Computed values

Calculations on an adatom of C on free-standing monolayer 2H-MoSe2 with HSE (remark: the same atoms are lower as another defect; not checked against measurements) yield a binding energy of the free neutral atom to the sheet (positive if bound) of 2.33 eV.
Calculations on ZrO2 in the tetragonal P42/nmc structure with Al replacing 6.25% of the cations, charge-balanced by vacancies on 1.56% of the O sites (coherent with the (001) plane of the polar phase at -3% biaxial strain, in its own most stable orientation, one SQS supercell (Zr30Al2O63)) with HSE06 on r2SCAN+rVV10 geometries (remark: not checked against measurements) yield a HOMO energy relative to the polar Pca2_1 film, anion-aligned of -0.23 eV and a conduction band minimum relative to that of the polar Pca21 film (aligned at the anions) of -0.09 eV.
Calculations on an O atom (bonded to O of the surface; accepting 2 H bonds from O) of adsorbed atomic O on hydroxylated alpha-phase Al2O3 (0001) with 15.3 × 10¹⁴ bridging OH groups per cm² (adsorption density 0.73 nm⁻²) with r2SCAN+rVV10 yield an O–O bond distance to the substrate surface of 1.48 Å, a min. accepted H-bond length (H···A, donor O) of 1.82 Å and a perpendicular height above the outermost heavy atom of the adsorbate-free substrate of 1.4 Å.
With r²SCAN, we obtain for an In atom (with a share of the trapped electrons; neighbours O at 2.07, 2.17, 2.25 and 2.40 Å; nearest metal In at 2.92 Å; 3.01 Å from the defect) at interstitial H (charge -1; as a hydroxyl; nearest metals In at 2.5 Å, In at 2.7 Å, Zn at 2.7 Å, In at 2.7 Å and In at 2.9 Å) in a-InGaZnO4 at a low density of 5.53 g/cm³ (remark: not checked against measurements; a learned potential made the glass; metals trap two of the electrons, and in HSE06 such forms are almost never as stable as charge +1; includes a lasting rearrangement of the glass; without the cell's charged background, about 0.2 eV higher per unit of positive charge; with the core hole its sign may differ) an In 1s XPS binding energy shift (initial-state approximation) referenced to the mean of all In sites in the defect-free film of 0.33 eV and an initial-state ΔBE(In 1s) vs. the same atom without the defect of 0.19 eV.
Calculations on the reaction Ru(tmm)(CO)3 → Ru(tmm)(CO)2* + CO (Ru(tmm)(CO)3 = tricarbonyl(trimethylenemethane)ruthenium) at a full inhibitor layer of bis(dimethylamino)dimethylsilane (bound by SiMe2(NMe2)2 + H* → SiC4H12N* + C2H7N; 1.7 per nm²) on OH-terminated amorphous HfO2 (6.7 OH nm⁻²) (A = 1.19 nm², P = 10 Pa) with transition-state theory on r2SCAN+rVV10 (remark: not checked against measurements; one patch of a glass that a learned potential made; with estimated vibrations) yield a log10 of the net turnover frequency in s⁻¹ at 150 °C, neglecting competing reactions of -18.9, a log10 of the net turnover frequency in s⁻¹ at 250 °C, neglecting competing reactions of -15.4 and a log10 of the net turnover frequency in s⁻¹ at 350 °C, neglecting competing reactions of -13.0.
With ωB97X-D3(BJ), we obtain for gaseous W(NH2)3⁺ (triplet, cation of: triamidotungsten) (remark: a ground state's spin is unsure) a center-to-ligand W-N separation of 1.901 Å, a smallest ∠(N–W–N) of 112 deg and a maximum N–W–N valence angle of 128 deg.
With scalar-relativistic r2SCAN, we obtain for the gold–bismuth neutral-atom pair in isolation (lowest-energy state found, zero impact parameter, as a function of c.m. collision energy) (remark: not checked against measurements) a minimum internuclear distance at a collision energy of 300 eV of 1.071 Å, a minimum internuclear distance at a collision energy of 1000 eV of 0.812 Å and a minimum internuclear distance at a collision energy of 3000 eV of 0.608 Å.
With ωB97M-V//ωB97X-D3(BJ), we obtain for the gas-phase dissociation GaMeEt → GaEt + CH3 (remark: not checked against measurements) a bond cleavage energy at 0 K of 1.43 eV.